Relaxed structures from a DFT study of one impact of a neutral 25 eV Ar atom on hydroxylated monoclinic HfO2(-111), with 2.3 terminal OH and 2.3 bridging OH per nm², after 3.1 exchanges per nm² of OH for Cl; incident along the normal, aimed at a point 0.1 Å from the highest Hf atom, on a line that passes 1.87 Å from O at the top and 0.10 Å from Hf 1.0 Å below the top

They can include metastable forms, forms that only their symmetry keeps from distorting, and reference structures, such as a clean host or a free molecule. Many lattices were held, and may come from another functional. Learned potentials proposed many of the starting structures, and made any amorphous part.

A slab after an impact (4 Cl, 8 H, 48 Hf and 98 O atoms), relaxed in r2SCAN with the first 39 atoms held:
158
Lattice="11.8704 0 0 -4.9449 11.0328 0 0 0 28.2" pbc="T T F"
H 5.751 0.775 2.004
H 0.148 4.439 2
H 6.411 8.122 2.001
O 6.536 0.742 2.556
O 0.933 4.409 2.553
O 7.196 8.091 2.554
H 7.313 2.317 2.789
H 1.708 5.995 2.787
H -3.897 9.674 2.787
O 7.827 3.063 3.194
O 2.221 6.74 3.193
O -3.384 10.418 3.194
O 10.59 0.437 3.717
O 4.985 4.115 3.717
O -0.62 7.793 3.717
O 4.18 0.523 3.891
O -1.425 4.201 3.891
O 4.84 7.878 3.891
O 1.743 1.992 4.309
Hf 9.5 2.307 4.263
O 8.008 5.67 4.308
Hf 3.895 5.984 4.263
O 2.403 9.348 4.307
Hf -1.71 9.662 4.263
Hf 6.26 0.164 4.485
O 8.253 0.694 4.528
Hf 3.756 2.563 4.468
Hf 0.655 3.841 4.484
O 2.648 4.372 4.528
Hf -1.849 6.241 4.467
Hf 6.92 7.519 4.484
O -2.957 8.05 4.527
Hf 4.416 9.918 4.467
Hf 0.508 0.409 4.787
Hf 6.774 4.087 4.787
Hf 1.168 7.764 4.787
O 5.817 2.115 5.188
O 0.213 5.793 5.187
O 6.478 9.47 5.187
O -0.56 2.248 5.389
O 5.705 5.924 5.391
O 0.1 9.602 5.389
O 8.519 3.228 5.726
O 2.913 6.901 5.731
O -2.696 10.577 5.725
O 3.704 2.776 6.435
O -1.903 6.448 6.434
O 4.362 10.122 6.435
O 6.623 0.156 6.81
O 1.017 3.838 6.81
O 7.28 7.511 6.807
O 0.201 0.291 6.954
O 6.468 3.968 6.954
O 0.863 7.646 6.953
Hf 5.485 1.979 7.307
Hf -0.114 5.66 7.309
Hf 6.149 9.332 7.308
O 4.217 0.401 7.6
Hf -0.267 2.287 7.569
O -1.387 4.084 7.609
Hf 5.998 5.963 7.573
O 4.879 7.757 7.619
Hf 0.393 9.64 7.573
O 9.63 1.663 7.683
Hf 8.524 3.493 7.743
O 4.029 5.341 7.688
O -1.58 9.02 7.68
Hf -2.689 10.845 7.745
Hf 2.916 7.164 7.753
Hf 8.383 0.095 7.999
Hf 2.773 3.782 8.008
Hf -2.83 7.456 7.999
O 1.778 1.8 8.329
O 8.039 5.477 8.332
O 2.438 9.147 8.337
O 7.248 1.957 8.533
O 1.641 5.639 8.543
O -3.967 9.309 8.532
O 4.498 2.88 8.879
O -1.101 6.574 8.875
O 5.164 10.24 8.879
O -0.28 2.589 9.594
O 5.987 6.27 9.61
O 0.381 9.945 9.603
O -2.342 10.899 9.949
O 8.871 3.555 9.958
O 3.264 7.22 9.982
O 8.046 0.005 10.121
O 2.439 3.698 10.126
O -3.165 7.366 10.124
Hf 1.459 1.708 10.451
Hf 7.713 5.387 10.458
Hf 2.114 9.07 10.464
O 0.192 0.127 10.679
Hf 7.575 2.007 10.743
O 6.454 3.803 10.67
O 0.854 7.486 10.691
Hf 1.957 5.693 10.802
Hf -3.643 9.367 10.766
Hf 4.496 3.197 10.894
O 0.014 5.08 10.931
Hf -1.108 6.903 10.886
Hf 5.162 10.562 10.894
O 5.639 1.39 10.959
O 6.287 8.74 10.961
Hf -1.255 3.494 11.162
Hf 5.009 7.171 11.183
Hf -0.603 10.86 11.174
O 9.615 1.507 11.497
O 4.006 5.182 11.522
O -1.608 8.888 11.505
O 3.21 1.67 11.679
O -2.387 5.358 11.71
O 3.875 9.025 11.717
O 0.484 2.601 12.026
O 1.137 9.938 12.048
O 6.745 6.242 12.061
O 7.657 2.486 12.745
O 2.032 6.133 12.84
O -3.599 9.791 12.78
O 4.862 3.262 13.072
O -0.744 7.001 13.052
O 5.529 10.631 13.065
O 10.251 3.383 13.265
O 4.658 7.061 13.293
O -0.935 10.777 13.283
Hf 3.778 5.076 13.644
Hf 9.378 1.42 13.658
Hf -1.871 8.798 13.664
O 3.129 10.888 13.832
O 2.484 3.531 13.872
Hf -1.965 5.398 13.878
O -3.138 7.203 13.864
Hf 4.282 9.069 13.926
Hf 3.616 1.71 13.972
Hf 0.504 2.927 13.965
Hf 6.768 6.598 14.004
Hf 1.162 10.313 13.987
O 1.675 1.106 14.153
Hf 6.623 3.19 14.279
O 8.005 4.814 14.322
O 2.357 8.503 14.31
Hf -4.648 10.562 14.327
O 0.071 4.903 14.35
Hf 0.905 6.928 14.352
O 5.712 1.263 14.5
O 6.334 8.559 14.478
O 11.153 1.414 14.71
O 5.553 5.03 14.711
O -0.073 8.804 14.703
O 8.259 2.261 15.304
O -2.972 9.652 15.313
Cl 2.691 5.94 15.88
H 8.188 1.635 16.043
Cl -1.313 6.511 16.146
H -2.95 9.13 16.133
Cl 4.788 10.161 16.197
Cl 3.695 2.265 16.358
